Computed values

KHgRuCl6 (P312) by r2SCAN+rVV10 -> separation of the two highest valence bands in the VBM spin channel 0.06 eV
RaAuF6 (P-1) by DFT (r2SCAN) -> separation of the two highest valence bands in the VBM spin channel 1.23 eV
LuMn2O5 (Pbam) by r2SCAN+U -> separation of the two highest valence bands in the VBM spin channel 0.00 eV
BaFeAsF (P4/nmm) by DFT (r2SCAN) -> separation of the two highest valence bands in the VBM spin channel 0.39 eV